Crystal & Case & Functional & Remark & Result \\
\hline
zinc blende Si0.5Ge0.5 & B on the Ge site adjacent to a Si vacancy, an ordered alloy, charge +1, C3v symmetry, local vibrational mode: the highest of 4, 2-fold degenerate & HSE06 at r²SCAN's lattice & - & harmonic vibrational frequency (64-site supercell, single k-point) 686 cm^-1 \\
GaAs & antisite As on the Ga sublattice adjacent to a Ga vacancy, charge -2, spin 1/2, about Cs symmetry, nucleus: Ga with 4 As at 2.45 to 2.46 Å, 10.23 Å from the atom with the most spin, mean of 2 alike & PBEsol on HSE06 geometries & - & Voronoi atomic spin population ρ 0.008 electrons \\
the aqueous cleavage of the Si-O bond of Si(CF3)(OH)2-OSiH3 (a cluster model of a low-k film or a silane's monolayer) by acid hydrolysis with H3O⁺ & 3 further explicit waters, etchant at 1 mol/L, associative path & ωB97M-V/SMD//B3LYP-D4 & this method missed its lab check; probably too high, as the hydronium must stay beside the bond & gas-phase electronic energy component of the Gibbs free energy of activation at 25 °C -17.4 kJ/mol; continuum solvation contribution to the Gibbs energy of activation at 25 °C 33.4 kJ/mol; ZPE contribution to ΔG‡ at 25 °C 6.4 kJ/mol; thermal contribution to the activation enthalpy (excluding zero-point energy) at 25 °C -4.2 kJ/mol; entropy term (-TΔS) of the free energy barrier at 25 °C 64.4 kJ/mol \\
amorphous In-Ga-Zn oxide (In:Ga:Zn = 2:1:2) & O atom (bonded to 3 In and 1 Zn; 3.31 Å from the defect) at interstitial H (charge -1; as H on metal; nearest metals Zn at 1.6 Å, In at 1.9 Å, Ga at 3.4 Å, Zn at 3.5 Å and Zn at 3.5 Å) & DFT (r2SCAN) & not checked against measurements; a learned potential made the glass; usually not the lowest form at this charge; without the cell's charged background, about 0.2 eV higher per unit of positive charge; with the core hole its sign may differ & ΔE_B(O 1s, initial state) with respect to the pristine-film O average 0.26 eV; initial-state O 1s core-level binding energy shift relative to the same atom in the defect-free structure -0.15 eV \\
gas-phase abstraction Ti(N(CH3)2)2Cl2 + H → Ti(N(CH3)2)2Cl + HCl & - & ωB97M-V//ωB97X-D3(BJ) & this method missed its lab check on transition metals' reaction enthalpies & ΔH_rxn at 298 K -10.2 kJ/mol; Gibbs free energy change for the reaction at 100 °C and 1 bar -27.9 kJ/mol; Gibbs free energy change for the reaction at 200 °C and 1 bar -32.2 kJ/mol; Gibbs free energy change for the reaction at 300 °C and 1 bar -36.1 kJ/mol; Gibbs free energy change for the reaction at 400 °C and 1 bar -39.8 kJ/mol \\
antipolar o-HfO2 (Pbca) with 3.12% of cation sites occupied by Al and 3.12% by P & zero external stress, random alloy modelled by one Hf30AlPO64 SQS & r²SCAN+rVV10 & not checked against measurements & shortest edge length of the pseudo-cubic unit cell 4.986 Å; intermediate pseudocubic lattice constant 5.051 Å; longest pseudocubic lattice constant 5.212 Å \\
SiO2 on 4H-SiC(1-100) & C atom (bonded to 1 C at 1.29 Å and 2 Si at 1.84 to 1.86 Å; bonded to the added C; 0.7 Å into the amorphous SiO2 from the interface) at interstitial C (charge +2; 1.6 Å into the amorphous SiO2 from the interface) in a stack & r²SCAN ΔSCF on HSE06 geometries & atoms' shifts narrowly missed their lab check; one small model of the interface; includes a wider rearrangement of the stack; atoms move off their sites; includes this model's interface dipole & C 1s XPS peak shift toward higher binding energy relative to the mean line inside defect-free 4H-SiC 1.66 eV \\
Cl adatom on the S side of free-standing monolayer Janus 2H-MoSSe & - & rev-vdW-DF2 & - & favored charge state with the Fermi energy at the gap centre 0.00 e \\
amorphous In-Ga oxide (In:Ga = 1:5) & O atom (bonded to 1 In and 2 Ga; 3.06 Å from the defect) at interstitial H (charge -1; as H on metal; nearest metals Ga at 1.9 Å, In at 1.9 Å, Ga at 3.0 Å, Ga at 3.2 Å and Ga at 3.5 Å) & DFT (r2SCAN) & not checked against measurements; a learned potential made the glass; usually not the lowest form at this charge; without the cell's charged background, about 0.2 eV higher per unit of positive charge; with the core hole its sign may differ & ΔE_B(O 1s, initial state) with respect to the pristine-film O average -0.27 eV; initial-state O 1s core-level binding energy shift relative to the same atom in the defect-free structure 0.39 eV \\
Pca21-phase HfO2 doped with 12.5% Y and 6.25% Ge (cation-site basis) and containing 3.12% compensating O vacancies (O-site basis) & fully relaxed, one Hf26Y4Ge2O62 special quasirandom structure (SQS), single-domain, x_1 along the long axis and x_3 along P, with P referenced to fluorite & DFT (PBEsol) & not checked against measurements; functionals disagree widely & piezoelectric charge constant d33 -2.9 pm/V; d33,f piezo coefficient of a clamped thin film (c-axis direction) -3.76 pm/V \\
gas-phase formation of PH2SiH2I and HI from SiH2I2 and PH3 by protonolysis & - & transition-state theory with Eckart tunneling on CCSD(T)//ωB97X-D3(BJ) & the same calculation in ωB97M-V missed its lab check on rates; its basis overbinds saddles with such heavy atoms, so the barrier is probably too low & log₁₀[k_∞(100 °C)/(cm³ molec⁻¹ s⁻¹)] -29.3; log₁₀[k_∞(200 °C)/(cm³ molec⁻¹ s⁻¹)] -25.9; log₁₀[k_∞(300 °C)/(cm³ molec⁻¹ s⁻¹)] -23.7; log₁₀[k_∞(400 °C)/(cm³ molec⁻¹ s⁻¹)] -22.0 \\
ZnO & S on the O site adjacent to S on the O site, charge +1, spin 1/2, about Cs symmetry, nucleus: Zn with 3 O at 1.94 to 1.95 Å and 1 S at 2.28 Å, 2.28 Å from the atom with the most spin, mean of 2 alike & DD-PBE0 on HSE06 geometries & this charge is never the stable one & ⁶⁷Zn quadrupolar coupling constant C_Q 16.1 MHz; Voronoi atomic spin population ρ 0.003 electrons \\
AlH3(N(CH3)3) adsorbed on Al-terminated θ-CuAl2(001) precovered with 1.1 hfac per nm² & 1.83 nm² cell, hfac: hexafluoroacetylacetonate & r²SCAN+rVV10//rev-vdW-DF2 & the same calculation in rev-vdW-DF2 missed its lab check on clean surfaces; the clean surface's cell may differ in width & change in adsorbate binding energy from the clean surface (positive = weakened, negative = strengthened) -0.19 eV \\
zinc blende AlN with Mg on 12.5% of the cation sites and Hf on 12.5% of the cation sites & stress-free, one quasi-random Al36Mg6Hf6N48 cell & r²SCAN+rVV10 & not checked against measurements & ΔE relative to wurtzite 38.5 meV per formula unit \\
Si & Au at a substitutional site adjacent to Ge at a substitutional site, charge 0, spin 3/2, about C3v symmetry, nucleus: Si with 3 Si at 2.35 Å and 1 Ge at 2.38 Å, 3.96 Å from the atom with the most spin, mean of 3 alike & r²SCAN on HSE06 geometries & the ground state is unsure & Voronoi atomic spin population ρ 0.043 electrons \\
NiCp2 adsorbed on Ru(0001), with a quarter layer of O in hcp hollows (2×2) & molecular adsorption, coverage 0.99 nm⁻² & vdW-DF2 & partly dissociated, with a bond stretched by over 18% & closest bonding distance of adsorbate Ni to surface Ru 2.51 Å \\